- wurtzite zinc(II) oxide, Ru dopant on a Zn site, lowest-energy configuration for each charge state: DD-r²SCAN (remark: not checked against measurements) V_rel (q = 0) 6.6 Å^3, slope of the defect formation energy versus biaxial strain in the (001) plane (tensile positive) for charge state 0 -82 meV/%, strain derivative of the defect formation energy for uniaxial stress along [100] (tensile strain positive), charge state 0, minimum over defect orientations -39 meV/%, dE_f/dε for uniaxial stress ∥ [100] (ε > 0 in tension, q = 0, max. over orientations) -14 meV/%